Computed values

Q: What does HSE06 give for Nb2TaN3 (P6_3/mmc)?
A: The average DOS within approximately ±0.4 eV of the Fermi level is 0.154 states/eV per atom.